Task: estimate the DFT-PBEsol result for TaZrTe2S2 (space group P2/m).
Answer: near-Fermi-level density of states (DOS, window half-width ≈ 0.4 eV) 0.472 states/eV per atom

Task: estimate the DFT-r2SCAN result for Sr2MgIn3Ag2 (space group I4mm).
Answer: near-Fermi-level density of states (DOS, window half-width ≈ 0.4 eV) 0.392 states/eV per atom